| Formula | Case | Theory | Remark | Result |
|---|---|---|---|---|
| hydrogen-passivated (2×1) reconstruction of the silicon (001) surface, outside the reaction site | reaction SiHCl* → Si* + HCl(g) (elimination from an adsorbed fragment; the group's Cl leaves with one of its own H atoms) bridging neighbouring atoms of two dimers in one row (Si and Si), 2.36 nm² cell | transition-state theory on RPBE//r2SCAN+rVV10 | not checked against measurements; the reference surface relaxed to a lower form | log10[k(400 °C)/s⁻¹] -2.7; log10[k(600 °C)/s⁻¹] 1.1; log10[k(800 °C)/s⁻¹] 3.5; log10[k(1000 °C)/s⁻¹] 5.1 |
| SiO₂(101) surface (α-cristobalite) bearing 4.9 OH/nm² as single silanols | reaction O-H* + B2H6 → O-B2H5* + H2 (first ligand exchange), 1.63 nm² cell | transition-state theory on rev-vdW-DF2//r2SCAN+rVV10 | r2SCAN+rVV10 missed its lab check on barriers; a lower path may exist; other bonds change too | log₁₀ of the first-order rate constant for reaction from the adsorbed state, in s⁻¹, at 300 °C 4.0; log₁₀ of the first-order rate constant for reaction from the adsorbed state, in s⁻¹, at 400 °C 5.2 |